First-principles data

Ba3SrGa4Al2O12Te [Cm] | r2SCAN | heat of formation: -2.7 eV atom⁻¹
Ti6IrNbO16 [C2/m] | r2SCAN+U | heat of formation: -3.0 eV atom⁻¹
BiCoO(PO4) [P21/c] | r2SCAN+U | heat of formation: -2.0 eV atom⁻¹
TiTaO4 [Cmm2] | r2SCAN | heat of formation: -3.1 eV atom⁻¹
Lu7ThV5Re2OsB32 [Pm] | HSE06 | heat of formation: -0.8 eV atom⁻¹
TlSbSe2 [Fd-3m] | r2SCAN+rVV10 | heat of formation: -0.4 eV atom⁻¹
molybdenum dinitride [P63/mmc] | r2SCAN | heat of formation: -0.4 eV atom⁻¹
Na4Ba5Pb2Sb4 [P-3m1] | optB86b-vdW | heat of formation: -0.8 eV atom⁻¹
Sr3Mg6Si5 [P63/m] | r2SCAN | heat of formation: -0.3 eV atom⁻¹
CdZnGa3As3S2 [Pmn21] | r2SCAN | heat of formation: -0.6 eV atom⁻¹
Sr3AuSi3 [C2/m] | revTPSS | heat of formation: -0.6 eV atom⁻¹
Zn2BiSb3 [P41] | r2SCAN | heat of formation: 0.0 eV atom⁻¹